PBEsol gives HfZrZn2Ga4 in I4/mmm (+1% biaxial strain in the (110) plane, other dimensions held) an electronic density of states near the Fermi level (within about 0.2 eV) of 0.268 states/eV per atom, a strain energy of 2.687 meV per atom and an average in-plane stress (tensile positive) of 2.727 GPa.
rev-vdW-DF2 gives GeTeS₄ in P2/m, no. 10 an electronic density of states near the Fermi level (within about 0.2 eV) of 0.125 states/eV per atom, a GH of 17.96 GPa, a VRH-averaged elastic modulus E of 45.66 GPa and a Voigt-Reuss-Hill Poisson ratio ν_VRH of 0.271.